Th3P4 (I-43d); r²SCAN; maximum phonon frequency: 307 cm-1; centroid of the phonon DOS: 181 cm-1; first-moment Debye temperature: 347 K; largest frequency gap in the phonon band structure: 66 cm-1; zero-point energy (ZPE): 33.6 meV/atom; c_v at 298 K: 0.198 J g⁻¹ K⁻¹
InCrAsO₆ (P4₂nm); r2SCAN+U (remark: has imaginary modes; may be too low, without LO-TO splitting); maximum phonon frequency: 829 cm-1
Ba₄AlSbO₈ (Cmmm); r²SCAN; maximum phonon frequency: 687 cm-1; centroid of the phonon DOS: 290 cm-1; first-moment Debye temperature: 556 K; largest frequency gap in the phonon band structure: 0 cm-1; zero-point energy (ZPE): 53.9 meV/atom; c_v at 298 K: 0.350 J g⁻¹ K⁻¹
BaGa₂Te₂S₂ (Cccm); r2SCAN+rVV10; maximum phonon frequency: 357 cm-1; centroid of the phonon DOS: 154 cm-1; first-moment Debye temperature: 295 K; largest frequency gap in the phonon band structure: 30 cm-1; zero-point energy (ZPE): 28.6 meV/atom; c_v at 298 K: 0.276 J g⁻¹ K⁻¹
BaY₂Se₄ (Pnma); r2SCAN+rVV10; maximum phonon frequency: 247 cm-1; highest LO phonon frequency at Γ: 247 cm-1; centroid of the phonon DOS: 129 cm-1; first-moment Debye temperature: 248 K; largest frequency gap in the phonon band structure: 0 cm-1; zero-point energy (ZPE): 24.0 meV/atom
SrAuIn (Pnma); r²SCAN; maximum phonon frequency: 146 cm-1; centroid of the phonon DOS: 90 cm-1; first-moment Debye temperature: 173 K; largest frequency gap in the phonon band structure: 0 cm-1; zero-point energy (ZPE): 16.7 meV/atom; c_v at 298 K: 0.184 J g⁻¹ K⁻¹
Ag2GeTe2Se (Cmc21); r2SCAN+rVV10 (remark: may be too low, without LO-TO splitting); maximum phonon frequency: 252 cm-1
Rb₂MnH₅ (P4/mmm); r²SCAN; maximum phonon frequency: 1539 cm-1; centroid of the phonon DOS: 573 cm-1; first-moment Debye temperature: 1100 K; largest frequency gap in the phonon band structure: 404 cm-1; zero-point energy (ZPE): 106.7 meV/atom; c_v at 298 K: 0.510 J g⁻¹ K⁻¹
BiAsO₃ (P2₁/c); r2SCAN+rVV10; maximum phonon frequency: 752 cm-1; highest LO phonon frequency at Γ: 752 cm-1; centroid of the phonon DOS: 314 cm-1; first-moment Debye temperature: 602 K; largest frequency gap in the phonon band structure: 47 cm-1; zero-point energy (ZPE): 58.4 meV/atom
LaPtGe (I41md); r²SCAN; maximum phonon frequency: 231 cm-1; centroid of the phonon DOS: 113 cm-1; first-moment Debye temperature: 216 K; largest frequency gap in the phonon band structure: 74 cm-1; zero-point energy (ZPE): 21.0 meV/atom; c_v at 298 K: 0.178 J g⁻¹ K⁻¹
C₂H₇GdO₈S (P1̄); r2SCAN+rVV10; maximum phonon frequency: 3605 cm-1; highest LO phonon frequency at Γ: 3605 cm-1; centroid of the phonon DOS: 951 cm-1; first-moment Debye temperature: 1824 K; largest frequency gap in the phonon band structure: 1416 cm-1; zero-point energy (ZPE): 176.8 meV/atom
Ba2ZnBi2 (Ibam); r2SCAN+rVV10; maximum phonon frequency: 161 cm-1; centroid of the phonon DOS: 83 cm-1; first-moment Debye temperature: 159 K; largest frequency gap in the phonon band structure: 14 cm-1; zero-point energy (ZPE): 15.5 meV/atom; c_v at 298 K: 0.162 J g⁻¹ K⁻¹